First-principles data

Ga₂AlPAs₂ (I4̄m2), (001)-plane biaxial strain: -0.8%
functional: PET-OMAD-S (machine-learned potential)
mean lattice thermal conductivity at 300 K: 31.63 W/(m K)
lattice thermal conductivity across the c axis at 300 K: 34.72 W/(m K)
mean lattice thermal conductivity at 300 K with a single isotope of each element: 32.27 W/(m K)

Zr₃N₂O₃ (Cmcm)
functional: PET-OMAD-S (machine-learned potential)
mean lattice thermal conductivity at 300 K: 13.54 W/(m K)
mean lattice thermal conductivity at 300 K with a single isotope of each element: 13.68 W/(m K)